Computed values

- polar orthorhombic (Pca21) ZrO2 with Al on 6.25% of the cation sites and Ta on 6.25% of the cation sites, stress-free, one quasi-random Zr28Al2Ta2O64 cell, single domain, axis 1 the long one and 3 along the polarization as counted from fluorite: GGA-PBEsol (remark: not checked against measurements) e33 -1.74 C/m2, e31 -2.30 C/m2, e32 -2.00 C/m2, e15 -0.38 C/m2, e24 0.89 C/m2